Calculated properties

With r2SCAN+U, we obtain for Li2NiO2 (space group P-3m1) a largest spin magnetic moment in an atom-centered sphere of 1.69 Bohr magnetons. With r2SCAN+rVV10 shifted to the HSE06 gap, we obtain for RbGaTe2 (space group I4/mcm) an ordinary refractive index at 589 nm of 2.73 and a refractive index at 589 nm for light polarized along c of 3.07. Calculations on tetragonal SmRu2Ge2 (space group I4/mmm) with r²SCAN yield a formation energy from the elements of -0.72 eV/atom. Calculations on orthorhombic LaGeBi (space group Cmcm) with r2SCAN+rVV10 yield a calculated SOC-corrected band gap of 0.00 eV. Calculations on orthorhombic Sc2HfRu3Si3 (space group Amm2) with r²SCAN yield a magnetic moment per atom of 0.01 Bohr magnetons per atom. With r²SCAN, we obtain for monoclinic La6RuPd2 (space group P2_1/c) a Pd 4d PDOS per atom integrated over occupied states of 9.2 and an E_F-referenced center of mass of the occupied Pd 4d partial DOS of -3.46 eV. Calculations on triclinic Mn5Sb(PO4)6 (space group P1) with r2SCAN+U yield an average volume per atom of 12.5 Å³/atom. With r2SCAN+U+rVV10, we obtain for orthorhombic MoBr4 (space group Cmc2_1) a magnetic moment per atom of 0.40 Bohr magnetons per atom.